First-principles data

hybrid DFT (HSE06) run on CoNi4Cu2 (C2/m) (remark: doubtful: the cell isn't fully relaxed) finished: computed band gap = 0.00 eV
DFT (r2SCAN) run on Ge3Si (#11), neutral Ge antisite on the Si site (Ge_Si), 32-atom cell, Ge-rich finished: formation energy = 0.08 eV
PET-OMAD-S+D3(BJ) (machine-learned potential) run on Ga4S3Te (#8) finished: formation energy = -0.57 eV per atom
TASK run on Al2Ni9Si (#123) finished: density of states within about 0.4 eV of the Fermi level = 0.935 states/eV per atom